First-principles data

compound; system; functional; remark; classical activation energy for hole capture at charge -2, from the CC diagram [eV]
3C-SiC; Cu at the Si position, total spin moment of 2 μB in the -1 charge state and 1 μB in the -2 charge state; DFT-r2SCAN; "the spin is unsure; from an extrapolated curve; such barriers missed their lab check, and real ones can be far lower"; 2.29